{"compound": "C12H12AlCl2N", "space_group": "P21", "method": "r2SCAN+rVV10", "elastic stiffness constant C11 [GPa]": 12.6, "elastic stiffness constant C12 [GPa]": 8.5, "elastic stiffness constant C13 [GPa]": 10.0, "elastic stiffness constant C22 [GPa]": 12.8, "elastic stiffness constant C23 [GPa]": 10.4, "elastic stiffness constant C33 [GPa]": 20.3}
{"compound": "monoclinic HgP₂", "space_group": "P2₁/c", "method": "r2SCAN", "elastic stiffness constant C11 [GPa]": 102, "elastic stiffness constant C12 [GPa]": 52.4, "elastic stiffness constant C13 [GPa]": 44.9, "elastic stiffness constant C22 [GPa]": 101, "elastic stiffness constant C23 [GPa]": 25.4, "elastic stiffness constant C33 [GPa]": 104}